First-principles data

RbScP₂S₆ (space group #43) / HSE06 / calculated direct band gap 3.66 eV / calculated E_gap with SO coupling 3.65 eV